Calculated properties

[DFT-r2SCAN] Ag₂Zr(PO₄)₂ in P3̄, trigonal: in-plane (ab) electron effective mass = 0.71 mₑ, electron effective mass along c = 0.60 mₑ
[DFT-r2SCAN] Y3PdGa5 in P-62m: interband imaginary permittivity ε″ at 3 eV = 19, interband imaginary permittivity ε″ at 5 eV = 8.6